## the reaction Si(CH3)(N(CH3)2)* → SiN(CH3)2* + CH3* on Mo(110)
rev-vdW-DF2 results
remark: this method missed its lab check
reaction barrier measured from the adsorbed reactant: 0.94 eV